Calculated properties

We ran r2SCAN on a Ti vacancy in a stack of amorphous HfO2 between TiN(001) electrodes (electrode termination layer at interface 1, bonded to 5 N and 1 O atoms, sheet density 8.6×10¹³/cm²) (remark: one site in one model; not checked against measurements) and found that its formation energy at the electrode's Fermi level (against hcp Ti) is 4.22 eV.